DFT results

According to MS2, the O$_{N}$ defect in germanium nitride (space group I$\bar{4}$3d) (1 in 16) (remark: doubtful: it includes the strain energy of another functional's geometry) has a ΔE$_{sub}$ of -0.51 eV.

According to DFT (PBE), WHfS$_2$Te$_2$ (space group P$\bar{6}$m2) has an average DOS within approximately ±0.4 eV of the Fermi level of 0.466 states/eV per atom.

According to DFT (PBEsol), InGa2Al3N6 (space group P3m1) has a calculated widest band gap in the vicinity of the Fermi level of 1.065 eV and a calculated E$_{LUMO}$ − E$_{HOMO}$ of 1.065 eV.

According to r2SCAN+D3(BJ), In3GaSe4 (space group P3m1) has a calculated widest band gap in the vicinity of the Fermi level of 0.815 eV and a calculated E$_{LUMO}$ − E$_{HOMO}$ of 0.815 eV.

According to PET-MAD-S 1.6 (machine-learned potential), In$_2$Ga$_2$BAlAs$_6$ (space group Cm) has a bulk modulus K of 67 GPa.

At the rVV10 level, the Zr$_{Hf}$ defect (6-fold site) in Hf$_2$S$_2$SeTe (space group P3m1) (1 in 8) shows a ΔE$_{sub}$ of -0.09 eV.

According to revPBE, FeRh$_2$Ni (space group P$\bar{6}$m2) (remark: doubtful: it includes the strain energy of another functional's geometry) has a formation enthalpy of 0.14 eV atom⁻¹.

According to rev-vdW-DF2, HfSnS$_2$Se$_2$ (space group Pm) has a bulk modulus K of 32 GPa.

According to WC, W$_3$MoN$_4$ (space group P3m1) has an average DOS within approximately ±0.4 eV of the Fermi level of 0.684 states/eV per atom.

According to DFT (r2SCAN), Al$_4$PAs$_2$Sb (space group P$\bar{4}$2m) has a length of lattice vector a of 5.754 angstrom and a c-axis lattice parameter of 5.749 angstrom.

At the PBE+D3(BJ) level, the (11$\bar{2}$0) surface plane of Li$_2$SnN$_2$ (space group P$\bar{3}$m1) (8.1 Å film) shows an EA of 3.60 eV.

According to DFT (PBE), the (001) surface plane of rock salt titanium nitride (space group Fm$\bar{3}$m) (8.5 Å film) has a surface formation energy of 1.30 J/m2.

According to DFT (r2SCAN), the (010) surface plane of HZO (space group Pc) (5.0 Å film) has an E$_{vac}$ − E$_{VBM}$ of 7.51 eV.

According to DFT (LDA), Cl substituting for S in MnS (space group R-3m) (1 in 14) has a calculated widest band gap in the vicinity of the Fermi level of 0.770 eV and a calculated E$_{LUMO}$ − E$_{HOMO}$ of 0.000 eV.

According to PBE+D3(BJ), the P$_{S}$ defect (site 6 of 9) in m-tantalum trisulfide (1 in 36) has an average DOS within approximately ±0.4 eV of the Fermi level of 0.124 states/eV per atom.

At the DFT (r2SCAN) level, silver pertechnetate (space group I4$_1$/a) (remark: doubtful: it includes the strain energy of another functional's geometry) shows a formation enthalpy of -1.22 eV atom⁻¹.

According to DFT (PBEsol), a (10$\bar{1}$0) slab of manganese antimonide (about 10 Å thick, with Bi for the outermost Sb) has an E$_{vac}$ − E$_F$ of 4.33 eV.

According to PBE+D3(BJ), Ni$_2$SeTe (space group P4mm) (remark: without LO-TO splitting) has a highest-frequency Γ mode without LO–TO splitting of 257 cm-1.

According to r2SCAN+rVV10+SOC, a (010) slab of PtAuSn$_8$ (about 12 Å thick (on the ordered crystal's own axes)) has an average DOS within approximately ±0.2 eV of the Fermi level of 0.406 states/eV per atom.

According to DFT (PBEsol), the neutral O$_{i}$ defect in rutile vanadium dioxide (space group P4$_2$/mnm) (24-atom cell) has an average DOS within approximately ±0.4 eV of the Fermi level of 0.512 states/eV per atom, a spin polarization ratio near the Fermi energy of 68.22 %, a total spin moment per cell of 7.814 μ_B and a maximum atom-resolved spin moment of 0.827 μ_B.

According to revPBE, the Cu$_{Ni}$ defect in hexagonal perovskite rubidium nickel chloride (1 in 6) has a total spin moment per cell of 9 μ_B and a maximum atom-resolved spin moment of 1.433 μ_B.

At the hybrid DFT (HSE06) level, α-MgH2 (space group P42/mnm) shows a calculated band gap of 4.76 eV.

At the DFT (r2SCAN) level, the neutral P$_{Mn}$ defect in MnNiP (space group P$\bar{6}$2m) (27-atom cell, from the pure elements) (remark: doubtful: it includes the strain energy of another functional's geometry) shows a formation energy of 2.88 eV.

At the DFT (PBE) level, Ag$_3$NbTe$_3$S (space group R3m) shows a volume of 31.9 A^3/atom.

According to DFT (LDA), the (010) surface plane of NiAuSn$_8$ (space group C222) (11.6 Å film) (remark: doubtful: it includes the strain energy of another functional's geometry) has a surface formation energy of 0.52 J/m2.

At the rVV10 level, Cs3Rb5O4 (space group Cm) (remark: doubtful: it includes the strain energy of another functional's geometry) shows a formation enthalpy of -1.13 eV atom⁻¹.

According to LAK, the F$_{O}$ defect in MgZnO$_2$ (space group R$\bar{3}$m) (1 in 14) (remark: doubtful: it includes the strain energy of another functional's geometry) has a ΔE$_{sub}$ of 1.45 eV.

At the DFT (PBEsol) level, 211 MAX phase vanadium aluminum carbide shows an average DOS within approximately ±0.2 eV of the Fermi level of 0.547 states/eV per atom.

According to DFT (LDA), a sheet of HfSTe (space group P3m1) (2 layers) has an average DOS within approximately ±0.2 eV of the Fermi level of 0.217 states/eV per atom.

At the DFT (PBE) level, the (010) surface of Nb2WMo3 (space group Cmm2) (6.8 Å film) shows an average DOS within approximately ±0.2 eV of the Fermi level of 0.968 states/eV per atom.

At the DFT (PBEsol) level, the (010) surface plane of barium selenite (space group P2$_1$/m) (5.6 Å film) shows an E$_{vac}$ − E$_{VBM}$ of 6.26 eV.

According to rSCAN, a sheet of HfSSe (space group P21/m) (2 layers) has an E$_{vac}$ − E$_{VBM}$ of 6.20 eV.